DFT results

hydroxylated α-Al2O3(0001), with 15.3 bridging OH per nm², recoil ejection of Al from the surface, kick along the outward normal to the Al atom, which has 6 Al-O bonds to the surface and lies 1.76 Å below the highest atom, 1.37 nm² cell at 0 K / DFT (r2SCAN) (remark: on a coarse k-mesh that may miss the band edges) / calculated pre-kick E_gap of the slab 5.17 eV
originally bare, Si–O–Si-bridged α-quartz SiO2(0001) to which HCl has been added at 0.7 per nm², recoil ejection of Cl from the surface, momentum imparted along the outward normal to the topmost atom, Cl, held to the surface by 1 Cl-Si bond, 1.44 nm² surface cell at 0 K / DFT (r2SCAN) (remark: on a coarse k-mesh that may miss the band edges) / calculated pre-kick E_gap of the slab 6.37 eV
Si0.5Ge0.5(100)-(2×1), with one H on each dimer atom, then modified (added HF: 4.9 per nm²), recoil ejection of H from the surface, kick along the outward normal to the H atom, which has 1 H-Ge bond to the surface and lies 0.91 Å below the highest atom, 1.22 nm² cell at 0 K / DFT (r2SCAN) (remark: on a coarse k-mesh that may miss the band edges) / calculated pre-kick E_gap of the slab 1.93 eV
surface obtained by adding 1.6 HCl units per nm² to clean Ge(100) with p(2×2) dimer buckling, recoil ejection of H from the surface, PKA: H with 1 H–Ge bond to the surface, depth from topmost atom: 0.51 Å, direction: outward normal, cell: 1.28 nm², temperature: 0 K / DFT (r2SCAN) (remark: on a coarse k-mesh that may miss the band edges) / calculated pre-kick E_gap of the slab 0.79 eV